compound  case  functional  remark  log10 of the uptake rate on Ru(0001) over that on Ta2O5 (150 °C)  log10 of the uptake rate on Ru(0001) over that on Ta2O5 (250 °C)  log10 of the uptake rate on Ru(0001) over that on Ta2O5 (350 °C)
clean Ru(0001) compared with amorphous Ta2O5 with an OH density of 4.7 nm⁻²  initial uptake of bis(2,4-dimethylpentadienyl)ruthenium with no inhibitor, precursor at 10 Pa  transition-state theory on optB88-vdW//r2SCAN+rVV10 (no better than guessing on published processes)  r2SCAN+rVV10 missed its lab check on sticking probabilities; first steps on ideal surfaces, not a film's selectivity; one patch of a glass that a learned potential made; the slab has a lower form; this approach missed its lab check on selectivity; uptake on Ru(0001) may be too high; uptake on Ta2O5 may be too high  0.0  0.0  0.0